First-principles data

[HSE06] IrPt3Ni3 (space group R-3): mean density of states in a window of roughly ±0.4 eV centred on E_F = 0.411 states/eV per atom, spin polarization near E_F = -22.72 %, highest spin magnetic moment among all atomic sites = 1.240 μB
[HSE06] Sr₂Ni₄Mg₃Zn₃ (space group Cmmm): mean density of states in a window of roughly ±0.4 eV centred on E_F = 0.400 states/eV per atom, G_VRH = 30.84 GPa, E_Hill = 79.30 GPa, highest phonon frequency at q = 0 for the cell used in the calculation = 350.1 cm^-1, ν (Hill average) = 0.285, aggregate compressional wave velocity V_P = 4.506 km s⁻¹
[r2SCAN] foordite (SnNb₂O₆), (001) surface plane, t_film = 5.6 Å (remark: doubtful: the cells may differ in a second way, such as a distortion that only some of them made, so their differences needn't come from the stated change): surface energy per unit area = 0.5 J/m2
[r2SCAN] Hf3Ti3C2N4 (space group P4mm), O substituting for N (site 3 of 4), 1 in 16: lattice parameter along the a axis = 3.128 Å, unit-cell parameter c = 13.41 Å, ⟨d_NN⟩ (dopant site, 6-fold coordination) = 2.343 Å, per-atom volume change ΔV/V_0 = 0.285 %
[MS0] HfZrAsP (space group R3m): mean density of states in a window of roughly ±0.4 eV centred on E_F = 0.193 states/eV per atom
[HSE06] MgHgSe₂(010) surface (space group Cm), t_film = 4.3 Å: calculated E_gap = 2.8 eV
[HSE06] BeZn₂Te₃(100) surface (space group Imm2), t_film = 4.2 Å: surface energy per unit area = 0.2 J/m2
[r2SCAN] Mg₅Ta₃N₈ (space group R3̄m), neutral O in an interstitial position, periodic cell with 32 atoms: maximum atomic displacement in the host lattice = 0.382 Å
[TASK] Nb₃Si₂ (space group P4/mbm) (remark: doubtful: the average over energy may be far from the value at the Fermi level itself, and can even change the other way): mean density of states in a window of roughly ±0.4 eV centred on E_F = 0.505 states/eV per atom
[MS1] In₂BiSbTe₄ (space group P2/m), Se on the Te site (next to 2 Bi, 3 In and 1 Sb), 1-in-16 replacement: calculated energy separation between the highest filled and lowest empty states = 0.000 eV
[PET-MAD-S 1.6 (machine-learned potential)] CaPtSiGe₂ (space group I4mm): lowest zone-centre optic mode frequency (negative when imaginary) = 106.7 cm^-1
[r2SCAN] Y₆PtTe₃S₂ (space group C2/m), Se on the Te site (site 1 of 2), 1-in-12 replacement: mean density of states in a window of roughly ±0.4 eV centred on E_F = 0.421 states/eV per atom